Calculated properties

compound & symmetry & method & remark & result \\
\hline
Ti2W3Pt & P4/mmm & derived from r2SCAN and from the RPA on formation and cohesion (on r2SCAN's orbitals) & - & absolute difference between the RPA and DFT formation energies 0.05 eV atom⁻¹ \\
MnCo4Al3 & Pmmm & r2SCAN & the magnetic order is undecided & magnetic moment 0.6 Bohr magnetons per atom \\
Fe4TbSi2 & Pnnm & r2SCAN & 4f moments left out & magnetic moment 1.3 Bohr magnetons per atom \\
MnFe$_2$P$_3$ & Pnma & r2SCAN & - & magnetic moment 0.0 Bohr magnetons per atom \\
Fe$_2$CoPt & P4/mmm & r2SCAN & - & formation enthalpy -0.3 eV atom⁻¹ \\
Ti$_2$Au$_5$As$_2$ & Pmc2$_1$ & r2SCAN+rVV10 & - & theoretical bandgap 0.0 eV \\
CuS & R-3m & r2SCAN+rVV10 & - & magnetic moment 0.0 Bohr magnetons per atom \\
RuIrSe4 & Pnma & r2SCAN+rVV10 & - & formation enthalpy -0.4 eV atom⁻¹ \\